Simulation summary

L21 GaCo2Zr was studied in RPA@PBEsol (remark: doubtful: it includes the strain energy of another functional's geometry), where its ΔH_f equals -0.41 eV/atom.

Within BEEF-vdW, Hf3PdCoCuAl3 [P-6] is found to have a ΔH_f of -0.56 eV/atom.